Calculations on a two-dimensional (2D) nanosheet of Ga2SeS (bilayer, 0° twist, Se atop S) with DFT (r2SCAN) (remark: doubtful) yield an electron affinity (EA) of 4.0 eV. Calculations on a two-dimensional (2D) nanosheet of BiSbTe3 (bilayer, parallel stacking, Te over Te) with PBE+D3(BJ) (remark: doubtful) yield an electron affinity (EA) of 4.2 eV. Calculations on a two-dimensional (2D) nanosheet of WS2 with PW91 yield an electron affinity (EA) of 3.8 eV. With DFT (LDA), we obtain for a two-dimensional (2D) nanosheet of SnS2 (bilayer, 180° twist, S on top of S) an electron affinity (EA) of 5.6 eV. With r2SCAN+D4, we obtain for a two-dimensional (2D) nanosheet of InGaTe2 (remark: doubtful) an electron affinity (EA) of 3.8 eV. Calculations on a sheet of PtO2 with MS2 yield an electron affinity (EA) of 5.3 eV. Calculations on a two-dimensional (2D) nanosheet of BiSbSeTe2 (bilayer, 0° twist, Te atop Se) with optB86b-vdW (remark: doubtful) yield an electron affinity (EA) of 4.6 eV. With r2SCAN+D3(BJ), we obtain for a two-dimensional (2D) nanosheet of In2SeS (double layer, interlayer rotation 180°, S at the In top site) (remark: doubtful) an electron affinity (EA) of 4.3 eV.